Calculated properties

1. tetragonal Al5RhRu4 in P4/m: PET-OMAD-S (machine-learned potential) incompressibility 202 GPa
2. Nb6CN5 in P-31m: DFT-PBEsol incompressibility 337 GPa
3. orthorhombic O4SiSn in Cmmm: DFT-PBEsol incompressibility 243 GPa
4. hexagonal AgGaHf in P-6m2: SevenNet-0 (machine-learned potential) incompressibility 109 GPa
5. monoclinic AgGaP2Se6 in C2: HSE06+D3(BJ) incompressibility 36 GPa
6. tetragonal Hf2InZn in P4/mmm: DFT-PBEsol incompressibility 113 GPa
7. tetragonal AlCu2InPd2Ti2 in P-4m2: DFT-PBEsol incompressibility 155 GPa
8. tetragonal Nb4Ta in I4/m: PET-MAD-S 1.6 (machine-learned potential) incompressibility 111 GPa
9. orthorhombic Al5Sb3Se3 in Pmm2: PET-MAD-S 1.6 (machine-learned potential) incompressibility 36 GPa
10. triclinic AgBaCuS3SeSn in P1: PET-MAD-S 1.6 (machine-learned potential) incompressibility 36 GPa
11. MgPt6Cu in Fm-3m: SG4 incompressibility 239 GPa
12. hexagonal C4VW3 in P-6m2: PET-OMat-S (machine-learned potential) incompressibility 354 GPa
13. monoclinic Al4Sc3Si4Y in Cm: DFT-PBEsol incompressibility 100 GPa
14. Ba2B2S5 in P1: DFT-PBEsol incompressibility 20 GPa
15. rhombohedral Cs2O8S2Sn in R-3m: DFT-PBEsol incompressibility 29 GPa
16. tetragonal Au2Ba5O8 in I4/mmm: DFT-PBEsol incompressibility 90 GPa
17. monoclinic GaIn3N2PSb in Cm: PET-OMAD-S (machine-learned potential) incompressibility 80 GPa
18. orthorhombic AsBi2Ga3 in Cmc21: DFT-PBEsol incompressibility 49 GPa
19. tetragonal Ag2MgSe4Si in I-42m: DFT-PBEsol incompressibility 57 GPa
20. Cs2AuAlH6 in Cm: DFT-r2SCAN incompressibility 10 GPa
21. rhombohedral FrSe2Y in R-3m: PET-MAD-S 1.6+D3(BJ) (machine-learned potential) incompressibility 33 GPa
22. triclinic AlF8In2Y in P-1: PET-MAD-S 1.6 (machine-learned potential) incompressibility 28 GPa
23. triclinic Cs2SSn2Te5 in P1: PET-OMat-S (machine-learned potential) incompressibility 9 GPa
24. MgAgBr3 in R-3: PET-MAD-S 1.6 (machine-learned potential) incompressibility 16 GPa
25. cubic NPtV3 in Pm-3m: DFT-HSE06 incompressibility 287 GPa
26. MoCu4Al in Cmmm: DFT-PBEsol incompressibility 173 GPa
27. Ta3NbHf2C6 in P3m1: PET-OMAD-S (machine-learned potential) incompressibility 276 GPa
28. monoclinic Ge2HfO8Pb in C2/m: DFT-PBEsol incompressibility 202 GPa
29. hexagonal Mo2S8TiW in P-6m2: rVV10 incompressibility 56 GPa
30. rhombohedral BiNaSeTe in R3m: PET-MAD-S 1.6+D3(BJ) (machine-learned potential) incompressibility 34 GPa
31. orthorhombic HfNTa in Pmn21: DFT-PBEsol incompressibility 243 GPa
32. trigonal CaCrF6In in P312: SevenNet-l3i5 (machine-learned potential) incompressibility 30 GPa